Simulation summary

- gray antimony (Sb), biaxial ε<sub>∥</sub> = +2%, (0001) plane: PBE Drude plasma energy (mean over directions) 2.135 eV, Drude plasma energy (in the basal plane) 2.218 eV, Drude plasma energy (along c) 1.956 eV, resistivity times mean free path, ρλ (mean over directions) 89.85 10⁻¹⁶ Ω m², resistivity times mean free path, ρλ (in the basal plane) 87.22 10⁻¹⁶ Ω m², resistivity times mean free path, ρλ (along c) 95.61 10⁻¹⁶ Ω m²